Computed values

tetragonal intermetallic V7Co (space group I4/mmm); DFT (r2SCAN); bulk modulus: 189 GPa
rhombohedral Ta6C3N (space group R3); DFT (r2SCAN); first (lowest) plasmon energy: 19.96 eV; bandwidth of hyperbolic dispersion: 0.00 eV
monoclinic KBe2B3O7 (space group C2/c), at 600 K; DFT (r2SCAN); phonon frequency at 50% of cumulative κ_lat (grain size 100 nm): 108 cm^-1
monoclinic calcium chromium hafnium oxide (Ca2CrHfO6) (space group P21/c); r2SCAN+SOC; μ_orb of Cr (spins ∥ [1 0 0.84]): -0.045 μ_B; μ_orb of Cr (spins ∥ [1 0 −0.11]): -0.032 μ_B
BaPdS2(110) (Cmcm) with a Ge4As2Te7(0001) (R-3m) overlayer; r2SCAN+rVV10 with HSE06 band edges; valence band lineup (film measured from the substrate): 0.51 eV; conduction band lineup (film measured from the substrate): -0.57 eV
Ba2Hf3O8 (space group C2/m), Hf on Ba's site; r2SCAN with HSE06 band edges; (2+/0) CTL above the VBM: 4.82 eV; (2+/0) CTL below the CBM: 0.89 eV
amorphous Si–La–Al–O–N (22.3 at.% Si, 10.2 at.% La, 5.3 at.% Al, 51 at.% O and 11.2 at.% N); r2SCAN+U with HSE06's shift (remark: a learned potential made the glass); calculated Tauc gap: 5.209 eV; n at 633 nm: 1.785
rutile SnO2 (space group P42/mnm), Sn vacancy; r2SCAN with HSE06 band edges; (4+/3+) CTL above the VBM: 0.40 eV; (4+/3+) CTL below the CBM: 2.44 eV
tetragonal magnesium cadmium tin arsenide (MgCdSn2As4) (space group I-4), As vacancy defect (Vac_As); hybrid DFT (HSE06); (+/0) CTL above the VBM: 0.39 eV; (+/0) CTL below the CBM: 0.45 eV; (0/-) CTL above the VBM: 0.63 eV; (0/-) CTL below the CBM: 0.21 eV
monoclinic Sr2Bi2O2S3 (space group C2/m), O-on-S antisite defect (O_S), site 4i at 0.37 0 0.29, in the growth that favours it most; r2SCAN with HSE06 band edges; ΔEf(q = 0) with the Fermi energy at the VBM: 1.00 eV
tetragonal LaRuAsF (space group P4/nmm); DFT (r2SCAN); universal anisotropy: 0.68
P63/mmc K3Bi(10-11) on I4/mmm K2HgO2(101); r2SCAN+rVV10 with HSE06 band edges (remark: this method missed its lab check); conduction band lineup (film measured from the substrate): -0.03 eV
barium titanate (100) (Amm2) deposited on Sr2ZnN2(001) (I4/mmm); r2SCAN+rVV10; interface dipole (ID): 4.42 eV
orthorhombic barium lanthanum manganese selenide (Ba2LaMnSe5) (space group Cmc21); r2SCAN+rVV10; rms vibrational amplitude of barium along a single axis at T = 0 K: 0.041 angstrom; rms vibrational amplitude of lanthanum along a single axis at T = 0 K: 0.039 angstrom; rms vibrational amplitude of manganese along a single axis at T = 0 K: 0.051 angstrom; rms vibrational amplitude of selenium along a single axis at T = 0 K: 0.048 angstrom
orthorhombic intermetallic SrZn (space group Cmcm); DFT (r2SCAN); cohesive energy: 1.84 eV per atom; density of states at the Fermi energy: 0.56 per eV per atom; γ_bare: 2.62 mJ/(mol K²)
lead sulfide (100) (Fm-3m) with a calcium peroxide (001) (I4/mmm) overlayer; r2SCAN+rVV10 with HSE06 band edges (remark: this method missed its lab check); conduction band lineup (film measured from the substrate): 2.39 eV
monoclinic thallium silver uranium sulfide (Tl2AgU2S6) (space group C2/m); r2SCAN+rVV10; per-atom electron population of the occupied Tl(6s) states: 1.9; mean energy of the filled thallium 6s states measured from the Fermi level: -4.82 eV; per-atom electron population of the occupied Tl(6p) states: 0.9; per-atom electron population of the occupied Ag(4d) states: 9.8; mean energy of the filled silver 4d states measured from the Fermi level: -3.68 eV; per-atom electron population of the occupied U(6d) states: 2.5
monoclinic lithium thallium neptunium sulfide (LiTl3Np2S6) (space group C2/m); r2SCAN+rVV10; average Bader charge of Li: 0.91 e; average Bader charge of Tl: 0.60 e; average Bader charge of Np: 2.02 e; average Bader charge of S: -1.13 e
triclinic Mn(CO3)(O2) (space group P1); r2SCAN+U+rVV10; mh* (∥ layers): 1.6 m_e; valence-band density-of-states effective mass: 3.3 m_e; Nv at 300 K: 1.5e+20 per cm³; VB1–VB2 splitting in the spin channel of the VBM: 0.49 eV; energy separation between the spin-up and spin-down valence-band maxima: 1.07 eV
orthorhombic intermetallic YMnIr (space group Imma); DFT (r2SCAN); electric field gradient Vzz at Ir: -23.2 ×10²¹ V/m²; EFG asymmetry parameter η at the Ir site: 0.19; unsigned quadrupole coupling constant (QCC) of Ir: 458 MHz; highest ν_NQR(Ir): 230 MHz
YPtP (space group P-6m2); DFT (r2SCAN); b* coordinate in CIELAB colour space: 5
Cu2Al2SeS3 (space group C2); DFT (r2SCAN) (remark: signs depend on the cell's orientation); Pockels coefficient r63: 0.36 pm/V; Pockels coefficient r52: 0.29 pm/V; Pockels coefficient r22: 0.29 pm/V; Pockels coefficient r41: 0.23 pm/V; Pockels coefficient r43: 0.19 pm/V; Pockels coefficient r32: 0.13 pm/V
Ta5B6(010) (Cmmm) deposited on iridium oxide (110) (P42/mnm); r2SCAN+rVV10; work of separation (WoS): 5.81 J/m²; shortest distance across the interface: 2.07 angstrom; work function difference (film minus the substrate): -1.57 eV
monoclinic Sb2Te3 (space group C2/m), holes in the valence band; r2SCAN+SOC (remark: The undoped crystal's own electrons and holes change the coefficient by 10 μV/K or more up to 10¹⁹ per cm³ at 600 K and up to 10²⁰ at 900 K, and the second set's often at heavier doping and lower temperature too. Those values, of which some even have their sign reversed, hang on the gap, and on giving electrons and holes the same relaxation time. r2SCAN usually makes a gap too narrow. HSE06 gives these bands a gap of 0.38 eV); Seebeck coefficient (1e+18 cm⁻³ doping, 600 K): 27 μV K⁻¹
orthorhombic intermetallic Y11Ir4In9 (space group Cmmm), Ir-193 Mossbauer data; DFT (r2SCAN); quadrupolar splitting for Ir: 5.79 mm/s; electric field gradient Vzz at Ir: 36.4 ×10²¹ V/m²; EFG asymmetry parameter η at the Ir site: 0.44
orthorhombic intermetallic CaIrGa (space group Imma), Ir-193 Mossbauer data; DFT (r2SCAN); quadrupolar splitting for Ir: -4.27 mm/s; electric field gradient Vzz at Ir: -26.4 ×10²¹ V/m²; EFG asymmetry parameter η at the Ir site: 0.54
trigonal iron titanium ruthenium oxide (FeTiRuO6) (space group P-31c); DFT (r2SCAN); magnon band width: 147 meV
orthorhombic intermetallic YNbNi10 (space group Pmmm); r2SCAN+SOC; magnetocrystalline anisotropy K: 0.0053 MJ/m³; magnetocrystalline energy: 0.0005 meV per magnetic atom
tetragonal yttrium iron iridium silicide (Y2FeIrSi2) (space group P-4m2); DFT (r2SCAN); unsigned quadrupole coupling constant (QCC) of Ir: 153 MHz; highest ν_NQR(Ir): 76.6 MHz; electric field gradient Vzz at Si: -0.18 ×10²¹ V/m²; EFG asymmetry parameter η at the Si site: 0.21
CoF3 (space group P3121); hybrid DFT (HSE06); largest magnitude of the magnetisation integrated over one Co-centred atomic sphere: 3.16 μ_B [expt.: CoF3 (R-3c): ordered moment = 4.4 μB (for Co, 4.2 K)]
trigonal rubidium copper vanadium chloride (Rb2CuVCl6) (space group P-3m1); r2SCAN+U+rVV10 shifted to the HSE06 gap; direct absorption onset at α = 10 μm⁻¹: 1.87 eV
trigonal cesium cerium chloride (Cs2CeCl6) (space group P-3m1), free carriers (electrons); r2SCAN+SOC (remark: The undoped crystal's own electrons and holes change the coefficient by 10 μV/K or more up to 10¹⁹ per cm³ at 900 K, and the second set's often at heavier doping and lower temperature too. Those values, of which some even have their sign reversed, hang on the gap, and on giving electrons and holes the same relaxation time. r2SCAN usually makes a gap too narrow. HSE06 gives these bands a gap of 3.09 eV; The electrons are so heavy that they may hop rather than move in bands, which the calculation assumes); Seebeck coefficient (1e+18 cm⁻³ doping, 600 K): -960 μV K⁻¹; Seebeck coefficient (1e+19 cm⁻³ doping, 600 K): -762 μV K⁻¹; Seebeck coefficient (1e+20 cm⁻³ doping, 600 K): -565 μV K⁻¹; Seebeck coefficient (1e+21 cm⁻³ doping, 600 K): -379 μV K⁻¹